Calculated properties

Compound; Symmetry; Functional; D_calc [g/cm^3]; Mean distance to the closest neighbouring atom [Å]; Unit-cell parameter a [Å]; Unit cell dimension c [Å]; avg. NN distance at the P site (6 neighbors) [Å]
Mg2YPO6; R3; DFT-HSE06; 4.319; 1.828; 5.077; 13.67; 1.729